The etch step (*NH)2(*O)SiF + HF(g) + H2O(g) → (*NH)(*O)SiF2 + *NH2 + H2O(g) (HF breaking the Si-N back bond, with H2O as the proton's relay) on NH2/OH/NH-terminated a-Si2N2O (1.7, 3.4 and 3.4 groups/nm², respectively) (cleaving the 1.71 Å bond of the Si initially bound to F, O, N and N at 1.59, 1.64, 1.69 and 1.71 Å, respectively, 1.18 nm² slab cell) was studied in transition-state theory on rev-vdW-DF2//r2SCAN+rVV10 (remark: r2SCAN+rVV10 missed its lab check on barriers; a higher saddle may lie on the way; a proton is already shared or passed in the adsorbed state; its edge-sharing tetrahedra may be unusually reactive; one patch of a glass that a learned potential made; one site of one small amorphous model; the surface is metastable, as it has a lower form), where its log10 of the rate constant of crossing the barrier in s⁻¹ (from the adsorbed state, 25 °C) equals -8.7, its log10 of the rate constant of crossing the barrier in s⁻¹ (from the adsorbed state, 250 °C) equals 0.1 and its log10 of the rate constant of crossing the barrier in s⁻¹ (from the adsorbed state, 600 °C) equals 4.6. Within transition-state theory on rev-vdW-DF2//r2SCAN+rVV10, the reaction O-Cu(dmap)* + H2O → O-Cu(OH)* + Hdmap (co-reactant's ligand exchange; following O-H* + Cu(dmap)2 → O-Cu(dmap)* + Hdmap; the grafted Cu is bonded to one O and one OH of the surface; dmap = 1-dimethylamino-2-propoxo) on alpha-cristobalite SiO2 (101) surface, single silanol coverage 4.9 /nm² (1.63 nm² surface cell) (remark: r2SCAN+rVV10 missed its lab check on barriers; the products lie above the transition state; the reference surface relaxed to a lower form) is found to have a log10 of the rate constant of crossing the barrier in s⁻¹ (from the adsorbed state, 300 °C) of 5.4 and a log10 of the rate constant of crossing the barrier in s⁻¹ (from the adsorbed state, 400 °C) of 6.5.